Computed values

Task: estimate the DFT (r2SCAN) result for an O atom (bonded to 2 In and 1 Ga; 3.30 Å from the defect) at an O vacancy (charge 0; the missing O was bonded to 1 In, 1 Ga and 2 Zn; nearest metals In at 1.5 Å, Ga at 1.8 Å, Zn at 2.2 Å, Zn at 2.7 Å and Ga at 3.5 Å) in InGaZnO4 quenched into the amorphous state at 3 K ps⁻¹ (remark: not checked against measurements; a learned potential made the glass; includes a lasting rearrangement of the glass; with the core hole its sign may differ).
Answer: initial-state O 1s binding-energy shift (relative to its element's mean in the defect-free film) -0.54 eV and initial-state O 1s binding-energy shift (relative to the same atom without the defect) 0.10 eV

Task: estimate the DFT (r2SCAN) result for an O atom (bonded to 3 In; 3.86 Å from the defect) at interstitial H (charge -1; as a hydroxyl; nearest metals Zn at 2.4 Å, Zn at 2.5 Å, In at 2.6 Å, In at 2.8 Å and In at 3.0 Å) in a-InGaZnO (In:Ga:Zn = 2:1:1) (remark: not checked against measurements; a learned potential made the glass; metals trap two of the electrons, and in HSE06 such forms are almost never as stable as charge +1; without the cell's charged background, about 0.2 eV higher per unit of positive charge; with the core hole its sign may differ).
Answer: initial-state O 1s binding-energy shift (relative to its element's mean in the defect-free film) -0.01 eV and initial-state O 1s binding-energy shift (relative to the same atom without the defect) 0.08 eV

Q: What does DFT (r2SCAN) give for an O atom (bonded to 2 In and 2 Ga; 3.69 Å from the defect) at an O vacancy holding one H (charge +1; as H on metal; the missing O was bonded to 3 In and 1 Ga; nearest metals In at 1.9 Å, In at 2.2 Å, In at 2.6 Å, Ga at 2.7 Å and In at 3.8 Å) in a-InGaZnO (In:Ga:Zn = 3:2:1) (remark: not checked against measurements; a learned potential made the glass; without the cell's charged background, about 0.2 eV higher per unit of positive charge; with the core hole its sign may differ)?
A: The initial-state O 1s binding-energy shift (relative to its element's mean in the defect-free film) is 0.39 eV and the initial-state O 1s binding-energy shift (relative to the same atom without the defect) is -0.03 eV.

Q: What does DFT (r2SCAN) give for an O atom (bonded to 2 In and 2 Ga; 3.55 Å from the defect) at an O vacancy (charge +2; the missing O was bonded to 1 In, 1 Ga and 2 Zn; nearest metals Zn at 2.6 Å, Zn at 2.9 Å, Ga at 3.1 Å, In at 3.1 Å and In at 3.4 Å) in a-InGaZnO (In:Ga:Zn = 3:1:2) (remark: not checked against measurements; a learned potential made the glass; includes a lasting rearrangement of the glass; without the cell's charged background, about 0.2 eV higher per unit of positive charge; with the core hole its sign may differ)?
A: The initial-state O 1s binding-energy shift (relative to its element's mean in the defect-free film) is -0.02 eV and the initial-state O 1s binding-energy shift (relative to the same atom without the defect) is -0.20 eV.